Simulation summary

## am-SiO$_{2}$ with a surface F concentration of 4.1 at./nm², C atom (in C4H8O; bonded to 3 H and C) of reacted butanal (inserted into a surface Si-O bond), surface coverage 0.69 nm⁻²
PBEsol ΔSCF on r²SCAN+rVV10 geometries results
remark: not checked against measurements; one small patch, and a learned potential made the glass; the surface is metastable, as it has a lower form; other products may be lower
core-level C 1s binding-energy shift (relative to C bonded to 3 H and C in gaseous butanal): -0.31 eV

## hydroxylated ($\bar{1}$11) surface of monoclinic HfO$_{2}$ with 2.3 terminal and 2.3 bridging OH groups per nm², C atom (bonded to 2 N, and to Hf of the surface) of intact adsorbed 1,3-dimethylimidazol-2-ylidene, surface coverage 0.76 nm⁻²
HSE06 ΔSCF on r²SCAN+rVV10 geometries results
remark: not checked against measurements
core-level C 1s binding-energy shift (relative to C bonded to 2 N in gaseous IMe): 0.93 eV

## bare, unpassivated (110) RuAl, C atom (in C6H18N3Si; bonded to 3 H and N; one of 6 alike) of reacted SiH(NMe2)3 (split into C6H18N3Si (on Ru) and H (on Ru)), surface coverage 1.00 nm⁻²
PBEsol ΔSCF on r²SCAN+rVV10 geometries results
remark: not checked against measurements; other products may be lower; the hole is probably overscreened in this small cell; a charge-transfer final state, so the main line may lie higher
core-level C 1s binding-energy shift (relative to C bonded to 3 H and N in gaseous SiH(NMe2)3, after adding the adsorbate-free surface's work function): -0.45 eV

## unfunctionalized (0001) face of hexagonal La$_{2}$O$_{3}$, C atom (in C6H18HfN3; bonded to 3 H and N; one of 6 alike) of the adsorbed product of the step Hf(NMe2)4 → Hf(NMe2)3* + NMe2*, surface coverage 0.83 nm⁻²
HSE06 ΔSCF on r²SCAN+rVV10 geometries results
remark: not checked against measurements; the product may have lower forms; a little less sure, as it converged slowly
core-level C 1s binding-energy shift (relative to C bonded to 3 H and N in gaseous Hf(NMe2)4): -1.36 eV

## bare Ir(111), C atom (in CH3; bonded to 3 H, and to Ir of the surface) of the adsorbed product of the step Pt(MeCp)Me3 → Pt(MeCp)Me2* + Me*, coverage 0.98 per nm²
PBEsol ΔSCF on r²SCAN+rVV10 geometries results
remark: not checked against measurements; the product may have lower forms
core-level C 1s binding-energy shift (relative to C bonded to 3 H and C in gaseous Pt(MeCp)Me3, after adding the adsorbate-free surface's work function): -2.21 eV

## pristine ruthenium (0001) substrate, C atom (in C5H5; bonded to H and 2 C, and to 2 Ru of the surface) of the adsorbed product of the step RuCp2 → Ru(C5H5)* + C5H5*, surface coverage 0.99 nm⁻²
PBEsol ΔSCF on r²SCAN+rVV10 geometries results
remark: not checked against measurements; the product may have lower forms
core-level C 1s binding-energy shift (relative to C bonded to H, 2 C and Ru in gaseous RuCp2, after adding the adsorbate-free surface's work function): -0.46 eV

## clean amorphous InGaZnO$_{4}$, C atom (bonded to 3 H and C; 0.2 Å above the adsorbate-free surface's top heavy atom; one of 2 alike) of intact adsorbed InEt3, surface coverage 0.86 nm⁻²
HSE06 ΔSCF on r²SCAN+rVV10 geometries results
remark: not checked against measurements; one small patch, and a learned potential made the glass; at best metastable, as a reacted form is lower
core-level C 1s binding-energy shift (relative to C bonded to 3 H and C in gaseous InEt3): -0.07 eV

## bare Cu(111), C atom (bonded to 3 H and C) of intact adsorbed BuSH, coverage 1.14 per nm²
RPBE ΔSCF on r²SCAN+rVV10 geometries results
remark: not checked against measurements; the hole is probably overscreened in this small cell
core-level C 1s binding-energy shift (relative to C bonded to 3 H and C in gaseous BuSH, after adding the adsorbate-free surface's work function): -1.12 eV

## pristine molybdenum (110) substrate, C atom (in CO; bonded to O, and to 3 Mo of the surface; one of 2 alike) of the adsorbed product of the step Co(C5H5)(CO)* → Co(C5H5)* + CO* (earlier: CoCp(CO)2 dissociates at its bond to CO), surface coverage 0.89 nm⁻²
r²SCAN ΔSCF on r²SCAN+rVV10 geometries results
remark: not checked against measurements; the product may have lower forms
core-level C 1s binding-energy shift (relative to C bonded to O and Co in gaseous CoCp(CO)2, after adding the adsorbate-free surface's work function): -3.68 eV
initial-state part of the C 1s shift (relative to C bonded to O and Co in gaseous CoCp(CO)2, after adding the adsorbate-free surface's work function): -0.04 eV
final-state (screening) part of the C 1s shift (relative to C bonded to O and Co in gaseous CoCp(CO)2, after adding the adsorbate-free surface's work function): -3.64 eV

## β-Si$_{3}$N$_{4}$(0001) termination carrying 6.0 NH$_{2}$ + 6.0 NH per nm², C atom (bonded to 2 H, C and Ga; one of 3 alike) of intact adsorbed GaEt3, surface coverage 0.67 nm⁻²
r²SCAN ΔSCF on r²SCAN+rVV10 geometries results
remark: not checked against measurements
core-level C 1s binding-energy shift (relative to C bonded to 2 H, C and Ga in gaseous GaEt3): -2.18 eV
initial-state part of the C 1s shift (relative to C bonded to 2 H, C and Ga in gaseous GaEt3): -1.30 eV
final-state (screening) part of the C 1s shift (relative to C bonded to 2 H, C and Ga in gaseous GaEt3): -0.88 eV

## pristine aluminum (111) substrate, C atom (bonded to 2 C and O) of intact adsorbed acetylacetone (enol), surface coverage 0.91 nm⁻²
r²SCAN ΔSCF on r²SCAN+rVV10 geometries results
remark: not checked against measurements
core-level C 1s binding-energy shift (relative to C bonded to O and 2 C in gaseous Hacac, 1.25, 1.43 and 1.50 Å from its heavy neighbours, after adding the adsorbate-free surface's work function): -3.08 eV
initial-state part of the C 1s shift (relative to C bonded to O and 2 C in gaseous Hacac, 1.25, 1.43 and 1.50 Å from its heavy neighbours, after adding the adsorbate-free surface's work function): -0.35 eV
final-state (screening) part of the C 1s shift (relative to C bonded to O and 2 C in gaseous Hacac, 1.25, 1.43 and 1.50 Å from its heavy neighbours, after adding the adsorbate-free surface's work function): -2.73 eV

## pristine rhodium (111) substrate, C atom (in C2H5; bonded to 2 H and C, and to Rh of the surface) of the adsorbed product of the step ZnEt2 → ZnEt* + Et*, surface coverage 1.01 nm⁻²
PBEsol ΔSCF on r²SCAN+rVV10 geometries results
remark: not checked against measurements; the product may have lower forms
core-level C 1s binding-energy shift (relative to C bonded to 3 H and C in gaseous ZnEt2, after adding the adsorbate-free surface's work function): -2.07 eV

## Cl-covered Si(100)-p(2×1) with all dimers doubly occupied (one Cl per dimer Si), C atom (in C4H10Ga; bonded to 3 H and C; one of 2 alike) of reacted GaEt3 (split into C4H10ClGa (with Cl from the slab, with no bond to the surface) and C2H5 (on Si)), surface coverage 0.85 nm⁻²
HSE06 ΔSCF on r²SCAN+rVV10 geometries results
remark: not checked against measurements; other products may be lower
core-level C 1s binding-energy shift (relative to C bonded to 3 H and C in gaseous GaEt3): -0.80 eV

## clean α-Al$_{2}$O$_{3}$(0001), C atom (in C9H24HfN3; bonded to 3 H and N; one of 3 alike) of the adsorbed product of the step Hf(NEtMe)4 → Hf(NEtMe)3* + NEtMe*, surface coverage 0.73 nm⁻²
PBEsol ΔSCF on r²SCAN+rVV10 geometries results
remark: not checked against measurements; the product may have lower forms
core-level C 1s binding-energy shift (relative to C bonded to 3 H and N in gaseous Hf(NEtMe)4): -0.33 eV

## pristine tungsten (110) substrate, C atom (bonded to H and 2 C, and to 2 W of the surface; one of 2 alike) of intact adsorbed thiophene, surface coverage 0.88 nm⁻²
r²SCAN ΔSCF on r²SCAN+rVV10 geometries results
remark: not checked against measurements; at best metastable, as a reacted form is lower
core-level C 1s binding-energy shift (relative to C bonded to H and 2 C in gaseous thiophene, after adding the adsorbate-free surface's work function): -1.14 eV
initial-state part of the C 1s shift (relative to C bonded to H and 2 C in gaseous thiophene, after adding the adsorbate-free surface's work function): 1.96 eV
final-state (screening) part of the C 1s shift (relative to C bonded to H and 2 C in gaseous thiophene, after adding the adsorbate-free surface's work function): -3.10 eV

## monoclinic zirconium dioxide in P2$_{1}$/c, defect pair of O-site C and the O vacancy, charge -2, on the O site with 4 Zr at 2.15 to 2.27 Å, atom: C with 4 Zr at 2.11 to 2.18 Å and 2 O at 2.64 to 2.73 Å, part of the defect
PBEsol ΔSCF on r²SCAN geometries results
remark: such values missed their lab check; less sure, as charge may have moved towards the hole
core-level C 1s binding-energy shift (relative to interstitial C at charge +4): -11.00 eV

## zinc-blende SiGe in F-43m, C on Si's site, an ordered alloy, charge 0, atom: C with 4 Ge at 2.10 Å, part of the defect
HSE06 ΔSCF on r²SCAN geometries results
remark: such values missed their lab check; metastable, as the same atoms form a lower defect; one k-point can split like atoms by about 0.3 eV
core-level C 1s binding-energy shift (relative to interstitial C at charge 0): 2.48 eV

## pristine (10$\bar{1}$0)-oriented slab of wurtzite-phase ZnO, C atom (in C9H24HfN3; bonded to 2 H, N and C; one of 3 alike) of the adsorbed product of the step Hf(NEtMe)4 → Hf(NEtMe)3* + NEtMe*, surface coverage 0.75 nm⁻²
r²SCAN ΔSCF on r²SCAN+rVV10 geometries results
remark: not checked against measurements; the product may have lower forms
core-level C 1s binding-energy shift (relative to C bonded to 2 H, N and C in gaseous Hf(NEtMe)4): -0.03 eV
initial-state part of the C 1s shift (relative to C bonded to 2 H, N and C in gaseous Hf(NEtMe)4): 1.06 eV
final-state (screening) part of the C 1s shift (relative to C bonded to 2 H, N and C in gaseous Hf(NEtMe)4): -1.09 eV

## cubic diamond (carbon), substitutional Mg, charge -2, atom: C with 3 C at 1.48 Å and 1 Mg at 1.83 Å, 1.8 Å from the defect
r²SCAN ΔSCF results
remark: such values missed their lab check
core-level C 1s binding-energy shift (relative to the perfect crystal): -4.72 eV
initial-state part of the C 1s shift (relative to the perfect crystal): -4.83 eV
final-state (screening) part of the C 1s shift (relative to the perfect crystal): 0.11 eV

## bare, unpassivated (100) TiN, C atom (bonded to 3 H and C; 2.8 Å above the adsorbate-free surface's top heavy atom; one of 2 alike) of intact adsorbed tBuCOOH, surface coverage 0.86 nm⁻²
RPBE ΔSCF on r²SCAN+rVV10 geometries results
remark: not checked against measurements; at best metastable, as a reacted form is lower; the hole is probably overscreened in this small cell
core-level C 1s binding-energy shift (relative to C bonded to 3 H and C in gaseous tBuCOOH, after adding the adsorbate-free surface's work function): -2.21 eV

## AlN (10$\bar{1}$0) face with all top aluminum sites singly occupied by OH and all top nitrogen sites singly occupied by hydrogen, C atom (in C3H9Si; bonded to 3 H and Si; one of 3 alike) of the adsorbed product of the step O-H* + SiMe3(NMe2) → O-SiMe3* + HNMe2, surface coverage 1.08 nm⁻²
r²SCAN ΔSCF on r²SCAN+rVV10 geometries results
remark: not checked against measurements; the surface is metastable, as it has a lower form; the product may have lower forms
core-level C 1s binding-energy shift (relative to C bonded to 3 H and Si in gaseous SiMe3(NMe2)): -0.91 eV
initial-state part of the C 1s shift (relative to C bonded to 3 H and Si in gaseous SiMe3(NMe2)): 0.01 eV
final-state (screening) part of the C 1s shift (relative to C bonded to 3 H and Si in gaseous SiMe3(NMe2)): -0.92 eV

## nitrided SiO2 on the polar faces of 4H-SiC, C atom (bonded to 3 Si at 1.81 to 1.85 Å; 1.6 Å from the defect's centre; 0.9 Å into the 4H-SiC from the interface at the C face (000-1) of 4H-SiC) at interstitial H (charge -1; 0.7 Å into the amorphous SiO2 from the interface at the C face (000-1) of 4H-SiC) in a stack
HSE06 ΔSCF results
remark: atoms' shifts narrowly missed their lab check; one small model of the interface; the H stays a proton, with its electrons on the stack's own atoms
core-level C 1s binding-energy shift (relative to the same atom without the defect): -3.85 eV